First-principles data

compound & symmetry & functional & remark & formation energy per atom [eV atom⁻¹] & measured \\
\hline
Ge$_4$S$_2$SeTe & I-4m2 & DFT-LDA & - & -0.18 & - \\
BiInLa & I4$_1$md & DFT (PBE) & - & -0.48 & - \\
WO3 & P-421m & r2SCAN meta-GGA & doubtful: it includes the strain energy of another functional's geometry & -2.30 & WO3 (yellow, P21/c): formation enthalpy = -840 kJ/mol (298 K) \\
MgZnHf2O6 & R3 & DFT (PBE) & - & -2.83 & - \\
zinc germanium nitride & R3m & PBE+D3(BJ) & doubtful: it includes the strain energy of another functional's geometry & -0.08 & - \\
Al$_3$In$_3$Ag$_2$Co$_2$ & Pm & PET-OMat-S (machine-learned potential) & - & -0.12 & - \\
Ag$_2$InAsO$_4$ & I-42m & SevenNet-l3i5 (machine-learned potential) & - & -0.72 & - \\
AlScLa$_2$O$_6$ & Fm-3m & r2SCAN meta-GGA & - & -3.71 & - \\
CrZr$_2$Hf & Pmmm & MACE-MPA-0 (machine-learned potential) & - & 0.26 & - \\
titanium dioxide(B) & C2/m & DFT-LDA & doubtful: it includes the strain energy of another functional's geometry & -3.41 & TiO2 (phase not stated): formation enthalpy = -938.7 kJ/mol, or -3.243 eV/atom (298 K) \\
SnCSi & Pm & DFT (PBE) & - & 0.61 & - \\
Si$_3$TiO$_8$ & P-43m & DFT (PBEsol) & - & -2.11 & - \\